Calculated properties

Calculations on the gas-phase ligand exchange HfF4 + SiCl4 → HfClF3 + SiCl3F with ωB97X-D3(BJ) yield a transition-state entropy at 298 K and 1 bar (relative to the separated reactants, singlet path) of -165.3 J/(mol K) and a zero-point contribution to the transition-state enthalpy (relative to the separated reactants, singlet path) of 3.8 kJ/mol. With ωB97X-D3(BJ), we obtain for the gas-phase reaction Pt(acac)2 + SiCl4 → Pt(acac)Cl + SiCl3OC(CH3)(CHC(CH3)(O)) (acac: acetylacetonate) a transition-state entropy at 298 K and 1 bar (relative to the separated reactants, singlet path, step 1 of 2) of -175.2 J/(mol K) and a zero-point contribution to the transition-state enthalpy (relative to the separated reactants, singlet path, step 1 of 2) of 1.1 kJ/mol. Calculations on the gas-phase protolysis Ta(OH)3I2 + H2O → Ta(OH)4I + HI with ωB97X-D3(BJ) yield a transition-state entropy at 298 K and 1 bar (relative to the separated reactants, singlet path, step 2 of 2) of -150.9 J/(mol K) and a zero-point contribution to the transition-state enthalpy (relative to the separated reactants, singlet path, step 2 of 2) of -9.6 kJ/mol. Calculations on the gas-phase ligand exchange Cu(hfac)(vtms) + BH3 → CuH(vtms) + BH2OC(CF3)(CHC(CF3)(O)) (hfac: hexafluoroacetylacetonate, vtms: vinyltrimethylsilane, SiC5H12) with ωB97X-D3(BJ) yield a transition-state entropy at 298 K and 1 bar (relative to the separated reactants, singlet path, step 2 of 2) of -163.3 J/(mol K) and a zero-point contribution to the transition-state enthalpy (relative to the separated reactants, singlet path, step 2 of 2) of 15.2 kJ/mol. Calculations on the gas-phase insertion WO2Cl2 + GeH2 → WO2(GeH2Cl)Cl with ωB97X-D3(BJ) yield a transition-state entropy at 298 K and 1 bar (relative to the separated reactants, singlet path, step 2 of 2) of -160.7 J/(mol K) and a zero-point contribution to the transition-state enthalpy (relative to the separated reactants, singlet path, step 2 of 2) of 13.4 kJ/mol. With ωB97X-D3(BJ), we obtain for the gas-phase reaction MoH2Cp2 + Si(OH)3(Si(OH)3) → MoH(Si(OH)3)Cp2 + SiH(OH)3 (second reactant: a molecular model of an oxygen vacancy, which is an Si-Si bond; surface modeled: silica) a transition-state entropy at 298 K and 1 bar (relative to the separated reactants, singlet path) of -209.9 J/(mol K) and a zero-point contribution to the transition-state enthalpy (relative to the separated reactants, singlet path) of 7.2 kJ/mol. With ωB97X-D3(BJ), we obtain for the gas-phase ligand exchange Rh(acac)(cod) + AlI3 → Rh(cod)I + Al(acac)I2 (acac: acetylacetonate, cod: 1,5-cyclooctadiene) a transition-state entropy at 298 K and 1 bar (relative to the separated reactants, singlet path, step 2 of 2) of -205.0 J/(mol K) and a zero-point contribution to the transition-state enthalpy (relative to the separated reactants, singlet path, step 2 of 2) of 3.3 kJ/mol. With ωB97X-D3(BJ), we obtain for the gas-phase ligand exchange NbCp(CO)4 + AlH3 → NbH(CO)4 + AlH2Cp a transition-state entropy at 298 K and 1 bar (relative to the separated reactants, singlet path, step 1 of 2) of -166.7 J/(mol K) and a zero-point contribution to the transition-state enthalpy (relative to the separated reactants, singlet path, step 1 of 2) of 8.2 kJ/mol.